Bi2SbSe4 in C2/m; r²SCAN+rVV10; elastic constant (C44): 7.9 GPa; elastic constant (C55): 13.2 GPa; elastic constant (C66): 6.3 GPa; elastic constant (C15): -5.2 GPa; elastic constant (C25): -1.8 GPa; elastic constant (C35): -0.2 GPa
triclinic C12H10N2O7S2Zn2 in P-1, no. 2; r²SCAN+rVV10; elastic constant (C11): 28.0 GPa; elastic constant (C12): 16.1 GPa; elastic constant (C13): 16.1 GPa; elastic constant (C22): 40.1 GPa; elastic constant (C23): 24.8 GPa; elastic constant (C33): 40.4 GPa